- orthorhombic titanium zirconium oxide TiZrO4 (Pmc21), in the TiGeO4 lattice: G0W0+BSE Eb^exc of the direct-exciton ground state 0.891 eV, lowest bright exciton energy 4.394 eV, refractive index at λ = 589 nm from the Bethe–Salpeter equation 2.186; vs experimental value: TiZrO4 (Pbcn): refractive index 2.2 (film, at 500 nm)